crystal	system	theory	remark	result
CH₃CH(CH₃)CH₂CH(CH₃)CH₃/Ru(0001)	-	detailed balance with unit sticking on rev-vdW-DF2	this method missed its lab check on binding energies	desorption rate constant at 200 °C, log10(k/s⁻¹) 8.3; desorption rate constant at 300 °C, log10(k/s⁻¹) 9.6; desorption rate constant at 400 °C, log10(k/s⁻¹) 10.6
low quartz (silica)	interstitial O (Oᵢ), charge 0, atom: Si with 4 O at 1.61 to 1.62 Å, 4.3 Å from the defect	r2SCAN ΔSCF	such values missed their lab check; the frozen core may make Si's shifts 10 to 20% too large	E_B(Si 2p) − E_B(Si 2p, perfect crystal) 0.10 eV; initial-state contribution to the Si 2p core-level shift relative to the perfect crystal 0.10 eV; screening contribution to the Si 2p binding-energy shift with respect to the pristine crystal 0.00 eV
decomposition of adsorbed Mo(CO)(NO) to adsorbed Mo(NO) and adsorbed CO on the Mo(321) surface	-	RPBE//rev-vdW-DF2	a lower path, on which other bonds change too, may exist	forward barrier E_a,fwd, referenced to the adsorbed reactant 0.98 eV
a free-standing (111) film of 5 cation layers cut from monoclinic (P21/c) HfO2	with 4 HF taken up on each face per 49 Å² cell	r2SCAN+rVV10	not checked against measurements	average cation Bader charge in cation layer 1 from the surface (averaged over both surfaces) 2.69 e; average cation Bader charge in cation layer 2 from the surface (averaged over both surfaces) 2.65 e; average cation Bader charge in cation layer 3 from the surface (averaged over both surfaces) 2.66 e
amorphous InGaZnO4 (cooled at 3 K/ps)	Ga atom (bonded to 4 O; 3.00 Å from the defect) at interstitial H (charge -1; as H on metal; nearest metals Zn at 1.6 Å, Zn at 1.8 Å, Ga at 3.0 Å, Zn at 3.4 Å and Zn at 3.4 Å)	LAK on r2SCAN geometries	such values missed their lab check; a learned potential made the glass; usually not the lowest form at this charge; includes a lasting rearrangement of the glass	⁷¹Ga quadrupolar coupling constant C_Q -19.4 MHz
bare Si(100), with buckled dimers (p(2×2))	C atom (bonded to O and S, and to Si of the surface) of intact adsorbed COS, coverage 0.85 per nm²	PBEsol ΔSCF on r2SCAN+rVV10 geometries	its lab check passed, but had no case like this; partly dissociated, with a bond stretched by over 18%; less sure, as electrons probably drifted into a level that the hole pulls down	C 1s BE (vs. E_vac of the adsorbate-free surface, one-point calibration to experiment) 291.33 eV
reactant complex of the gas-phase abstraction Ti(N(CH3)2)4 + OH → Ti(CH3NCH2)(N(CH3)2)3 + H2O	spin doublet	ωB97X-D3(BJ)	-	C-H internuclear distance for the bond broken in going from reactants to products 1.10 Å; Mayer bond order of the C–H bond broken in the reaction 0.94; r_O–H (bond formed during the reaction) 2.33 Å; Mayer bond index of the O-H bond that the reaction creates 0.00
diamond (carbon)	interstitial Hf (Hfᵢ) diffusion, path: the lowest for long-range travel, charge 0	HSE06	a rival form or path lies close; the same calculation in r2SCAN missed its lab check	lowest principal component of the activation elastic dipole tensor, transition state minus the orientation average of the ground state (positive if the crystal expands) -44.6 eV; second-largest eigenvalue of the migration dipole tensor P_sad − ⟨P_gs⟩, ground state averaged over its orientations, positive sign for dilation 5.2 eV; ΔP_max, largest principal elastic dipole of the transition state after subtracting the orientation-averaged ground-state dipole (positive for dilatation of the crystal) 52.8 eV
In-Ga-Zn oxide (amorphous, 1:4:1 metal atomic ratio)	Zn atom (bonded to 5 O; to 4 O without the defect; 3.70 Å from the defect) at an O vacancy holding one H (charge -1; as H on metal; the missing O was bonded to 3 Ga; nearest metals Ga at 1.8 Å, Ga at 2.0 Å, Ga at 2.3 Å, In at 2.8 Å and Ga at 2.9 Å)	r2SCAN	not checked against measurements; a learned potential made the glass; metals trap two of the electrons, and in HSE06 such forms are almost never as stable as charge +1; includes a lasting rearrangement of the glass; without the cell's charged background, about 0.2 eV higher per unit of positive charge; with the core hole its sign may differ	initial-state zinc 1s core-electron binding energy minus its mean value in the film without defects 0.03 eV; Zn 1s binding energy shift in the initial-state approximation, relative to the same atom without the defect -0.21 eV
CF₄* → CF₃* + F* on Ir(211)	-	harmonic transition-state theory on rev-vdW-DF2	this method missed its lab check on barriers; the barrier may be too low, as DFT didn't follow the whole path	log10(k_1/s⁻¹), forward step, T = 200 °C -2.9; log10(k_1/s⁻¹), forward step, T = 300 °C 0.0; log10(k_1/s⁻¹), forward step, T = 400 °C 2.1; log10 of the reverse reaction rate per site in s⁻¹ at unit coverages and 300 °C -8.4; log10 of the reactive sticking probability at 300 °C -13.3
complex formation step CH₄N₂O + [In(H₂O)₆]³⁺ ⇌ [In(CH₄N₂O)(H₂O)₅]³⁺ + H₂O in aqueous medium	ligand, in any protonation state: urea	LC-ωPBE-D3(BJ)/SMD//B3LYP-D4 with no outer waters	the same calculation in ωB97M-V/SMD missed its lab check; the method's mean absolute error on like measurements is 8.8 log units	log10 of the stability constant at 25 °C 2.2
In-Ga-Zn oxide (amorphous, 2:2:1 metal atomic ratio)	O atom (bonded to 3 Ga; 3.15 Å from the defect) at interstitial H (charge -1; as a hydroxyl; nearest metals Ga at 2.4 Å, Zn at 2.6 Å, Zn at 2.6 Å, In at 2.8 Å and Ga at 2.9 Å)	r2SCAN	not checked against measurements; a learned potential made the glass; it may ionize in a larger cell; metals trap two of the electrons, and in HSE06 such forms are almost never as stable as charge +1; without the cell's charged background, about 0.2 eV higher per unit of positive charge; with the core hole its sign may differ	initial-state oxygen 1s core-electron binding energy minus its mean value in the film without defects 0.55 eV; O 1s binding energy shift in the initial-state approximation, relative to the same atom without the defect 0.00 eV